We ran r²SCAN ΔSCF on r²SCAN+rVV10 geometries on a surface O atom (bonded to Si, and to Si of the adsorbate; 0.4 Å below the adsorbate-free surface's top heavy atom) beside the adsorbed product of the step O-Si(OEt)3* + H2O → O-Si(OH)(OEt)2* + EtOH (earlier: Si(OEt)4 binds at O-H and loses OEt as EtOH) on a-SiO₂ (4.1 OH/nm²) (adsorbed at a surface density of 0.69 × 10¹⁴ per cm²) (remark: its lab check passed, but had no case like this; one small patch, and a learned potential made the glass; the surface is metastable, as it has a lower form; the product may have lower forms) and found that its oxygen 1s ionisation energy referred to the adsorbate-free surface's vacuum level after calibration against a single measured line is 537.97 eV, its binding energy offset of the oxygen 1s photoemission peak from the substrate's own peak is -0.24 eV, its initial-state O 1s chemical shift referenced to the substrate signal is -0.29 eV and its O 1s XPS shift due to final-state effects, measured from the substrate's own peak is 0.05 eV. When a surface O atom (bonded to 3 Al; 3.0 Å below the adsorbate-free surface's top heavy atom) beside intact adsorbed Si(nPr)Cl3 on a-Al₂O₃ (7.2 OH/nm²) (adsorbed at a surface density of 0.90 × 10¹⁴ per cm²) is calculated with HSE06 ΔSCF on r²SCAN+rVV10 geometries (remark: its lab check passed, but had no case like this; one small patch, and a learned potential made the glass; the surface is metastable, as it has a lower form; at best metastable, as a reacted form is lower; a bond of the surface opens), the oxygen 1s ionisation energy referred to the adsorbate-free surface's vacuum level after calibration against a single measured line is 535.59 eV and the binding energy offset of the oxygen 1s photoemission peak from the substrate's own peak is -0.40 eV. When a surface O atom (bonded to 2 H and Hf; donating an H bond to Br, donating an H bond to O; 0.1 Å below the adsorbate-free surface's top heavy atom) beside reacted HBr (split into Br (with no bond to the surface) and H (on O)) on a-HfO₂ (6.7 OH/nm²) (adsorbed at a surface density of 0.84 × 10¹⁴ per cm²) is calculated with PBEsol ΔSCF on r²SCAN+rVV10 geometries (remark: its lab check passed, but had no case like this; one small patch, and a learned potential made the glass; other products may be lower), the oxygen 1s ionisation energy referred to the adsorbate-free surface's vacuum level after calibration against a single measured line is 537.40 eV and the binding energy offset of the oxygen 1s photoemission peak from the substrate's own peak is 2.89 eV.